First-principles data

Task: estimate the r2SCAN+rVV10//rev-vdW-DF2 result for the reaction HCOOH* + O* → HCOO* + OH* on Mo(110) precovered with 10.7 O per nm² (A = 1.12 nm²) (remark: the same calculation in rev-vdW-DF2 missed its lab check on clean surfaces' barriers; the layer has a lower arrangement that the search missed).
Answer: reverse barrier referenced to the products adsorbed separately 0.96 eV and ETS(covered) − ETS(clean), both relative to the gas phase 1.16 eV